Calculated properties

Q: What does DFT-r2SCAN give for Pd5Bi in P-62m?
A: The formation energy is -0.19 eV/atom.

Task: estimate the DFT-r2SCAN result for Ni2Cu7Zn7Al3 in R3m.
Answer: formation energy -0.23 eV/atom

Q: What does DFT-PBEsol give for LiPdCuBe in P4/nmm?
A: The formation energy is -0.33 eV/atom.

Q: What does DFT-r2SCAN give for YbSiF6 in R-3m?
A: The formation energy is -3.66 eV/atom.